{"compound": "ScInO3", "space_group": "R-3", "method": "PBEsol", "mean electronic relative permittivity": 4.419, "long-wavelength refractive index (mean over directions)": 2.102, "birefringence (extraordinary less ordinary index)": -0.163}
{"compound": "β-ZrSi", "space_group": "Cmcm", "system": "Al substituting for Si, 1 in 12", "method": "HSE06", "density of states within about 0.4 eV of the Fermi level [states/eV per atom]": 0.243}
{"compound": "ScHf2Co4Si4", "space_group": "C2/m", "system": "neutral Sc-on-Hf antisite, 33-atom cell", "method": "r²SCAN", "mean outward shift of the defect site's first shell of neighbours [Å]": 0.003, "largest shift of a host atom [Å]": 0.024}
{"compound": "cotunnite HfO₂", "space_group": "No. 62", "system": "(010) face, 8.2 Å film", "method": "HISS+SOC", "computed band gap [eV]": 6.29, "lab value": "bulk HfO2 (phase not stated): band gap = 5.8 eV"}